crystal & symmetry & case & theory & E$_{f}$ [eV] \\
\hline
HgSe (mercury selenide) & No. 62 & neutral Hg interstitial (Hg$_\text{i}$), Hg-rich environment, 32 atoms per supercell & rVV10 & 1.14 \\